Simulation summary

According to DFT-PBEsol, La6N2O2Se3S in Cm (remark: doubtful) has a directionally averaged hole effective mass (harmonic mean) of 1.380 m_e.
At the DFT-PBEsol level, half-Heusler ZrCoAs shows a directionally averaged hole effective mass (harmonic mean) of 1.198 m_e, a VRH shear modulus G of 88.97 GPa, a Hill-averaged Young's modulus of 226.9 GPa, a C11 of 299.9 GPa and a C12 of 102.1 GPa.
At the DFT-PBEsol level, rhombohedral Ba3Lu4O9 in R32, no. 155 shows a directionally averaged hole effective mass (harmonic mean) of 0.955 m_e, a VRH shear modulus G of 56.04 GPa, a Hill-averaged Young's modulus of 145.0 GPa, a C11 of 205.2 GPa and a C12 of 87.61 GPa.
At the TASK level, trigonal BaLuO6Cl in P312, no. 149 (remark: doubtful) shows a directionally averaged hole effective mass (harmonic mean) of 4.025 m_e.
At the DFT-PBEsol level, rhombohedral MgCdZnO3 in R3m, no. 160 (remark: doubtful) shows a directionally averaged hole effective mass (harmonic mean) of 0.567 m_e.
At the DFT-PBEsol level, rhombohedral NaSbS2 in R3m, no. 160 shows a directionally averaged hole effective mass (harmonic mean) of 0.752 m_e, a VRH shear modulus G of 20.95 GPa, a Hill-averaged Young's modulus of 54.53 GPa, a C11 of 89.26 GPa and a C12 of 30.95 GPa.
According to optB88-vdW, trigonal Al2CF2 in P-3m1, no. 164 (remark: doubtful) has a directionally averaged hole effective mass (harmonic mean) of 0.574 m_e.
According to DFT-PBEsol, tetragonal AuAlSiSe4 in I-4, no. 82 has a directionally averaged hole effective mass (harmonic mean) of 1.099 m_e, a VRH shear modulus G of 22.90 GPa, a Hill-averaged Young's modulus of 58.26 GPa, a C11 of 60.87 GPa and a C12 of 30.86 GPa.